Task: estimate the SevenNet-l3i5 (machine-learned potential) result for MnAs4 [P-1] (remark: doubtful).
Answer: bulk modulus 81 GPa

Task: estimate the HSE06+BSE result for AlB2N3 [No. 156] (uniaxial strain ∥ [11-20]: +1%).
Answer: refractive index at 589 nm with excitons 2.262

Q: What does PBEsol give for Sc2RuPd [No. 123] (at the lattice parameters of Sc2RuNi)?
A: The mean distance to the nearest neighbour is 2.708 Å and the mean distance from the Pd site to its 8 nearest neighbours is 2.760 Å.

Task: estimate the HSE06 result for SnGe3O4 [No. 146].
Answer: volume 15.4 Å³ per atom

Task: estimate the PBEsol+DMFT result for Au3VSe4 [No. 215].
Answer: largest lasting moment of a d shell in the paramagnet 0.123 μB and largest instantaneous moment of a d shell 1.796 μB

Q: What does r2SCAN+D3(BJ) give for V6PtZn [No. 200] (remark: doubtful: the average over energy may be far from the value at the Fermi level itself, and can even change the other way)?
A: The density of states within about 0.2 eV of the Fermi level is 1.131 states/eV per atom.

Task: estimate the HSE06 result for Sr4PtAu [No. 123].
Answer: elastic constant C33 66.40 GPa, elastic constant C44 3.70 GPa, Poisson's ratio (Hill average) 0.348, longitudinal speed of sound in a polycrystal 2.737 km/s, transverse speed of sound in a polycrystal 1.321 km/s and elastic Debye temperature 133.8 K

Q: What does BEEF-vdW give for TiCu2 [No. 191]?
A: The volume is 13.6 Å³ per atom.

Task: estimate the r2SCAN result for Ca2ZnNAs [No. 11].
Answer: mean electron effective mass 0.72 electron masses

Task: estimate the HSE06 result for La3ZnAl3Si2 [P-62m].
Answer: calculated band gap 0.00 eV

Task: estimate the PBEsol result for Li2BaGeSe2S2 [Fmm2].
Answer: static dielectric constant 9.8

Task: estimate the vdW-DF2 result for AlB2-type BaGa2.
Answer: formation energy -0.60 eV per atom

Q: What does PBEsol give for InMnVH6 [No. 149] (remark: without LO-TO splitting)?
A: The highest zone-center phonon frequency is 1578 cm⁻¹.

Q: What does HSE06+D3(BJ) give for GeSbS3 [No. 148]?
A: The volume is 22.6 Å³ per atom.

Task: estimate the r2SCAN result for AgSbSn2 [No. 123].
Answer: density 7.914 g/cm³, mean distance to the nearest neighbour 3.122 Å, lattice constant a 3.293 Å, lattice constant c 9.037 Å and mean distance from the Sb site to its 12 nearest neighbours 3.388 Å

Q: What does HSE06 give for Mg2V2O7 [No. 12]?
A: The calculated smallest direct gap is 4.202 eV.